Calculated properties

TaNb3Se2 [C2/m] by DFT (r2SCAN) -> shear modulus μ 61.9 GPa, Young's modulus E 161 GPa, Poisson's ratio σ 0.30, density 9.13 g/cm³, bulk modulus (K) 132 GPa, universal elastic anisotropy index 0.15
Al5Rh4V [P4/mmm] by DFT (r2SCAN) -> mean V Bader volume 14.5 Å³, mean Rh Bader volume 21.9 Å³, mean Al Bader volume 6.6 Å³
AlNiTa2 [P4mm] by DFT (r2SCAN) -> CIE 1976 lightness 78, CIE 1976 a* coordinate -1, CIE 1976 b* coordinate 5, C* value in CIELAB color space 5
In5Te [Cmmm] by DFT (r2SCAN) -> hyperbolic spectral bandwidth Δ(ħω) 0.00 eV, average interband contribution to Im(ε) in the 800–2500 nm range 71